DFT results

rVV10 predicts that C6H5N3OTe [P21] (under 6 GPa) has an a-axis length of 7.520 Å, a lattice parameter b of 3.665 Å, a c lattice constant of 10.86 Å, a density of 2.953 g/cc, an average nearest-neighbour interatomic distance of 1.249 Å and a mean bond length between the Te site and its 2 nearest neighbours of 2.061 Å.